Calculated properties

Task: estimate the PET-OMAD-S (machine-learned potential) result for tetragonal GaIn3Sb4 (I-42m, tetragonal).
Answer: second-order elastic constant C44 27.87 GPa, Poisson's ratio (Hill) 0.290, Vickers hardness (empirical model) 3.162 GPa, polycrystalline longitudinal elastic wave velocity vl 3.531 km s⁻¹, isotropic aggregate VS 1.921 km s⁻¹ and θD from elastic constants 199.0 K

Q: What does PET-OMAD-S (machine-learned potential) give for Mg3SSe2 (Immm)?
A: The polycrystalline shear modulus in the Voigt-Reuss-Hill approximation is 44.74 GPa, the VRH Young's modulus is 109.1 GPa, the Poisson's ratio (Hill) is 0.220, the polycrystalline longitudinal elastic wave velocity vl is 5.740 km s⁻¹, the isotropic aggregate VS is 3.440 km s⁻¹ and the θD from elastic constants is 422.8 K.

Task: estimate the r2SCAN+D3(BJ) result for trigonal Al8LaZr3 (P3m1, trigonal).
Answer: enthalpy of formation -0.5 eV atom⁻¹

Q: What does PBEsol+DMFT give for cubic perovskite BaMoO3 (Pm-3m, cubic)?
A: The largest local d moment surviving at long times in the paramagnet is 0.596 μB, the largest instantaneous d-shell magnetic moment is 1.803 μB and the quasiparticle mass enhancement is 1.611.